- Cu(100) (clean surface), F atom (bonded to 2 Cu of the surface) of adsorbed atomic F, adsorbate coverage of 0.99 per nm²: r²SCAN+rVV10 adsorbate–surface F–Cu bond length 1.94 angstrom, Δz above the uppermost heavy atom of the adsorbate-free surface 1.5 angstrom